Computed values

## NaLiSn₃O₇ (P1̄)
G0W0 with spin-orbit coupling results
calculated bandgap: 4.80 eV

## Hg₂HfSe₂ (P3̄m1)
r2SCAN+rVV10 results
B0: 25 GPa

## GeP₂N₄ (Pna2₁)
HSE06 results
calculated Eg^dir: 4.27 eV
calculated SOC-corrected band gap: 4.09 eV

## MgWSiN4 (I-4), Ga on Mg's site
the study of a defect in HSE06 (with r2SCAN's lattice and size correction) results
HSE06 depth of the Ga donor level below the CBM: 0.39 eV
defect acceptor ionization energy EA − EV calculated with HSE06: 3.60 eV
HSE06 ionization energy of the deepest defect level, measured from the nearer band edge: 0.39 eV